According to r2SCAN, Cr2NiPt5 in I4/mmm, no. 139 has a theoretical density of 16.54 g/cc, an average distance from each atom to its closest neighbor of 2.717 Å, a lattice parameter along the a axis of 5.475 Å, a cell parameter along the c axis of 7.624 Å and an avg. NN distance at the Pt site (12 neighbors) of 2.724 Å.